Calculated properties

PBEsol ΔSCF on r²SCAN+rVV10 geometries run on clean (010)-oriented NiSi surface (Pnma convention, b shorter than a and c), surface Ni atom (bonded to 4 Si, and to C and Pt of the adsorbate; 0.3 Å above the adsorbate-free surface's top heavy atom) beside reacted Pt(MeCp)Me3 (split into C2H6Pt (on Ni and Si), C6H7 (on Ni and Si) and CH3 (on Si)), surface coverage 0.89 nm⁻² (remark: its lab check passed, but had no case like this; the thin slab distorts; the surface is metastable, as it has a lower form; other products may be lower) finished: core-level Ni 2p3/2 binding-energy shift (relative to the substrate's own line) = -0.81 eV